Calculated properties

According to PBEsol, Mg₂Cd₃SeTe₄ [Cm] has a volume of 32.3 Å³/atom.
At the r²SCAN level, Co3Pd [P63/mmc] (spins ferromagnetic) shows a magnetic moment of 1.48 μB/atom.
At the r²SCAN level, Au2Pb5 [R-3m] (at 1.5 GPa) shows a lattice constant a of 4.726 Å, a lattice constant c of 30.89 Å, a density of 11.92 g/cm³, a mean distance to the nearest neighbour of 2.966 Å, a shortest distance from Pb to its first shell of neighbours of 2.908 Å and a longest distance from Pb to its first shell of neighbours of 3.567 Å.
At the PBEsol level, Mg₂Zn₃Se₄Te [Imm2] (remark: doubtful) shows a hole mass (harmonic mean over directions) of 0.634 m_e.
At the PBEsol level, Pb2STe [R-3m] shows a shear modulus (Hill average) of 29.31 GPa, a Young's modulus (Hill average) of 74.01 GPa, an energy relative to the P4/mmm structure of -69.04 meV/atom, a Poisson's ratio (Hill average) of 0.263, a longitudinal speed of sound in a polycrystal of 3.337 km/s and a transverse speed of sound in a polycrystal of 1.894 km/s.
According to r²SCAN, gamma-TaNO (under biaxial strain of -0.8% in the (100) plane) has an energy relative to the unstrained cell of 2.136 meV/atom and a mean in-plane stress, positive in tension of -2.969 GPa.
According to AM05, VPt [P4/nmm] has a density of states within about 0.2 eV of the Fermi level of 0.837 states/eV per atom and a mean Fermi velocity of 3.465 10⁵ m/s.
According to r²SCAN, Sr₂IrPtGa₄ [Amm2] has a density of states within about 0.2 eV of the Fermi level of 0.414 states/eV per atom.
According to r²SCAN, Tl₄MnSnF₁₂ [R3̄m] has a formation energy of -2.45 eV/atom.
At the PET-OMat-S (machine-learned potential) level, FeCoPtNi [Pmmm] (-1% biaxial strain in the (001) plane) shows an energy relative to the unstrained cell of 2.202 meV/atom and a mean in-plane stress, positive in tension of -2.902 GPa.
At the MACE-MPA-0 (machine-learned potential) level, Co₂Pt₂PdNi [P4mm] shows a formation energy of -0.05 eV/atom.
According to rVV10, C8H6N2O2Te4 [P-1] (+2% biaxial strain in the (010) plane) has a density of states within about 0.4 eV of the Fermi level of 0.112 states/eV per atom, an energy relative to the unstrained cell of 0.926 meV/atom and a mean in-plane stress, positive in tension of 0.468 GPa.